Simulation summary

Task: estimate the HSE12s result for a neutral gold vacancy (V_Au) (next to 1 Au, 1 Cu and 6 Sn) in CoAu2CuSn4 in P3m1, no. 156 (periodic cell with 32 atoms).
Answer: N(E) within ~0.4 eV of E_F 0.367 states/eV per atom

Q: What does r²SCAN give for a neutral platinum vacancy (V_Pt) (site 5 of 5) in Pt5SSe8Te in P3m1, no. 156 (periodic cell with 45 atoms)?
A: The N(E) within ~0.4 eV of E_F is 0.267 states/eV per atom.

Task: estimate the rSCAN result for a neutral native gold interstitial (Au_i) in YAu2Ga2 in I4/mmm, no. 139 (periodic cell with 25 atoms).
Answer: N(E) within ~0.4 eV of E_F 0.367 states/eV per atom

Q: What does HSE12s give for a neutral cobalt vacancy (V_Co) in ThCr2Si2-type SrCo2Si2 (periodic cell with 25 atoms)?
A: The N(E) within ~0.4 eV of E_F is 0.242 states/eV per atom.

Task: estimate the MS-PBEl result for a neutral native zirconium interstitial (Zr_i) in MgZr6N in P-1, no. 2 (periodic cell with 24 atoms).
Answer: N(E) within ~0.4 eV of E_F 0.942 states/eV per atom

Task: estimate the r2SCAN+SOC result for a neutral platinum-on-scandium antisite (Pt_Sc) in ScPt4Al3 in R-3m, no. 166 (periodic cell with 32 atoms).
Answer: N(E) within ~0.4 eV of E_F 0.298 states/eV per atom

Q: What does r²SCAN give for iron on the gallium site (Fe_Ga) in MAX-phase Nb2GaC (with 12.5% iron)?
A: The N(E) within ~0.4 eV of E_F is 0.379 states/eV per atom, the degree of spin polarisation around E_F is 1.75 % and the largest atomic spin magnetic moment is 2.969 μB.

Task: estimate the optB88-vdW result for molybdenum on the niobium site (Mo_Nb) in L10 NbIr (1-in-16 replacement).
Answer: N(E) within ~0.4 eV of E_F 0.799 states/eV per atom

Task: estimate the r²SCAN result for a neutral H interstitial in AcCoOsO6 in P312 (27-atom cell).
Answer: N(E) within ~0.4 eV of E_F 0.230 states/eV per atom, degree of spin polarisation around E_F 92.85 %, net μ_spin per cell 7 μB and largest atomic spin magnetic moment 1.354 μB

Task: estimate the r²SCAN result for nickel on the cobalt site (Ni_Co) in ScRh2CoC in P4/mmm, no. 123 (1-in-6 replacement).
Answer: N(E) within ~0.4 eV of E_F 0.374 states/eV per atom

Q: What does PBEsol+SOC give for a neutral gadolinium vacancy (V_Gd) in trigonal GdH3 (periodic cell with 24 atoms)?
A: The N(E) within ~0.4 eV of E_F is 0.095 states/eV per atom, the net μ_spin per cell is 33.96 μB, the largest atomic spin magnetic moment is 6.737 μB and the largest absolute orbital contribution to an atom's magnetic moment is 0.024 μB.

Q: What does MS-B86bl give for a neutral iridium-on-cobalt antisite (Ir_Co) in ScIrCoB2 in I-4m2, no. 119 (periodic cell with 25 atoms)?
A: The N(E) within ~0.4 eV of E_F is 0.448 states/eV per atom.

Task: estimate the rev-vdW-DF2 result for Ti2PtSiGe in Pmc21, no. 26.
Answer: N(E) within ~0.4 eV of E_F 0.664 states/eV per atom

Q: What does WC give for Nb6Mo5Mn in Immm, no. 71?
A: The N(E) within ~0.4 eV of E_F is 0.684 states/eV per atom.

Task: estimate the r²SCAN result for a neutral native oxygen interstitial (O_i) in SrNbO3 in I4/mcm, no. 140 (periodic cell with 30 atoms).
Answer: N(E) within ~0.4 eV of E_F 0.231 states/eV per atom

Q: What does HSE06 give for a neutral interstitial nitrogen atom (N_i) in Nb2Ti3C5 in R-3m, no. 166 (periodic cell with 40 atoms)?
A: The N(E) within ~0.4 eV of E_F is 0.220 states/eV per atom.